Computed values

With r2SCAN, we obtain for Sc2IrAu (P4/mmm) a total DOS at the Fermi energy calculated with SOC of 0.43 per eV per atom. Calculations on UPdGa5 (P4/mmm) with r2SCAN yield a total DOS at the Fermi energy calculated with SOC of 0.43 per eV per atom. Calculations on Sc4IrZn (F-43m) with r2SCAN yield a total DOS at the Fermi energy calculated with SOC of 0.89 per eV per atom and a cohesive energy with SOC of 4.53 eV per atom. Calculations on Cu4PtO5 (#10) with r2SCAN yield a total DOS at the Fermi energy calculated with SOC of 0.29 per eV per atom and a cohesive energy with SOC of 4.21 eV per atom.